Calculated properties

| Crystal | Symmetry | System | Method | Result |
|---|---|---|---|---|
| tetragonal AuPd₆Pt | P4/mmm | - | r²SCAN | lattice constant a 3.949 Å; lattice constant c 7.833 Å |
| tetragonal Al₂IrRu₃Ta₂ (110) surface | P4mm | 10.8 Å film | BLYP | density of states within about 0.2 eV of the Fermi level 0.359 states/eV per atom |
| Ba2AuSb | Fm-3m | - | r2SCAN+D3(BJ) | volume 34.5 Å³/atom |
| monoclinic AlCa₂GeP | P2₁/m | - | r²SCAN | computed widest gap near the Fermi level 0.262 eV; computed gap between filled and empty levels 0.262 eV |